r²SCAN on HSE06 geometries run on 4H-carborundum (space group P63mc), Ag interstitial (Ag_i), 4H polytype, charge 0, spin 1/2, about Cs symmetry, nucleus: C with 4 Si at 1.87 to 1.96 Å and 1 Ag at 2.30 Å, 1.96 Å from the atom with the most spin, mean of 2 alike (remark: this charge is never the stable one) finished: N↑ − N↓ in the atom's Voronoi cell = 0.039 electrons